vanadium(IV) sulfide, isolated sheet; PBE+D3(BJ); net spin moment: 0.1 Bohr magnetons per atom